First-principles data

Compound  System  Functional  Remark  Length of the Ru–H bond [angstrom]  min. Ru-Ru bond distance [angstrom]  Largest bond length d(Ru–Ru) [angstrom]
(2×2)-O_hcp/Ru(0001) at θ_O = 0.25  surface Ru atom (bonded to H and 9 Ru; 1.2 Å below the adsorbate-free surface's top heavy atom) beside the adsorbed product of the step H2O → OH* + H* (H2O dissociates at a bond to H), 0.99 nm⁻² coverage  r²SCAN+rVV10  the product may have lower forms  1.87  2.56  2.75